rev-vdW-DF2 predicts that Ru(CO)₄ adsorbed on H-precovered Ru(0001) with 3.9 H atoms per nm² (slab cell with a surface area of 1.02 nm²) (remark: a ligand is bound by another atom than usual; an adsorbed state may be short-lived; the search may have missed a lower arrangement of the layer) has a shortest bond from adsorbate Ru to surface Ru of 2.63 Å, a shortest bond from adsorbate C to surface Ru of 2.09 Å, a shortest bond from adsorbate O to surface Ru of 2.20 Å, a longest Ru-C bond length within the adsorbate of 2.01 Å, a longest C-O bond length within the adsorbate of 1.25 Å and a Ru-O bond length within the adsorbate of 2.32 Å.